Calculations on cubic Cs2NaTlF6 (space group Fm-3m) with evGW@r²SCAN yield a calculated E_g of 8.18 eV. Measurements on unstrained CrSi2 (P6222) find a band gap of 0.3 eV (approximate value). With DFT-PBEsol, we obtain for CrSi2 (space group Fddd) (+1% biaxial strain in the (001) plane) (remark: doubtful: the gap is so narrow that the bands may be crossed or inverted) a calculated E_g of 0.03 eV.